Compound	Symmetry	System	Method	ΔE_sub [eV]
Ag2HgSnSe2Te2	No. 5	Mn-on-Ag substitution (Mn_Ag), 1 in every 8 substituted	DFT (r2SCAN)	-0.71